| Formula | Method | Remark | Result |
|---|---|---|---|
| a single Ti adatom on Pt(111) | r2SCAN+rVV10 | the program warned about an electronic state | distance to the closest Pt atom at the transition state for the easiest surface hop 2.27 Å; transition-state height above the clean surface's topmost atom, for the lowest-barrier hop 1.63 Å; q_Bader(TS), lowest-barrier hop 1.46 e; absolute Hirshfeld spin moment of the adatom at the saddle point of the easiest hop 0.00 μ_B |
| single Cu adatom on W(110) covered by one pseudomorphic Pt layer | r2SCAN+rVV10 | the added element's arrangement is assumed | distance to the closest Pt atom at the transition state for the easiest surface hop 2.46 Å; transition-state height above the clean surface's topmost atom, for the lowest-barrier hop 2.01 Å; q_Bader(TS), lowest-barrier hop 0.18 e; absolute Hirshfeld spin moment of the adatom at the saddle point of the easiest hop 0.00 μ_B |
| isolated platinum adatom on a two-layer pseudomorphic platinum film on the (111) surface of iridium | r2SCAN+rVV10 | the added element's arrangement is assumed | nearest Pt neighbor distance at the minimum-energy binding site 2.56 Å; adsorption height at the most stable site, measured from the clean surface's topmost atom 1.97 Å; Bader charge at the lowest-energy site -0.01 e; abs(μ_spin) on the adatom (Hirshfeld, lowest site) 0.00 μ_B; hcp versus fcc hollow energy difference, hcp minus fcc 0.153 eV |